Simulation summary

[r²SCAN+D3(BJ)] monoclinic Te4Sb3AsI4 (Cm, monoclinic): CBM effective mass = 0.30 m₀
[SevenNet-l3i5+D3(BJ) (machine-learned potential)] BaCaF2 (R-3m), +1.6% uniaxial strain along [11-20]: V/N = 25.2 Å^3/atom
[DFT-LDA] trigonal InSiS3 (P-31m, trigonal), biaxial ε∥ = -0.5%, (0001) plane: frequency of the lowest Γ-point optical mode (negative values denote imaginary frequencies) = 51.77 cm⁻¹
[vdW-DF3-opt2] tetragonal Y2CuZnAs2O2 (P-4m2, tetragonal): DOS within ~0.2 eV of EF = 0.191 states/eV per atom
[DFT (r2SCAN)] cubic HfTa3P4 (Pm-3m, cubic) (remark: doubtful): DOS within ~0.2 eV of EF = 0.684 states/eV per atom
[PET-OMat-S (machine-learned potential)] CrB-type HfAl: V/N = 19.0 Å^3/atom
[DFT (PBEsol)] trigonal Ti5Mo (P-3m1, trigonal): formation energy from the elements = 0.01 eV atom⁻¹
[DFT (r2SCAN)] PdNi (R-3m): lattice parameter a = 2.682 Å, lattice constant c = 12.65 Å, density = 10.44 g/cc, average nearest-neighbor distance ⟨dNN⟩ = 2.616 Å, mean Pd–neighbor distance (12 nearest neighbors) = 2.649 Å
[DFT (PBEsol)] B2 RhAl (Pm-3m), -3% biaxial strain in the (110) plane: V/N = 12.6 Å^3/atom
[DFT (r2SCAN)] Z phase (TaCrN), biaxial ε∥ = +1%, (100) plane: V/N = 11.2 Å^3/atom
[DFT (r2SCAN)] cubic TaMoW2 (Fm-3m, cubic): density = 16.47 g/cc, average nearest-neighbor distance ⟨dNN⟩ = 2.763 Å, lattice parameter a = 6.382 Å, average distance from the Mo site to its 8 nearest neighbors = 2.763 Å
[hybrid DFT (HSE06)] orthorhombic CsRb2MgBr5 (Immm, orthorhombic): calculated energy band gap = 4.97 eV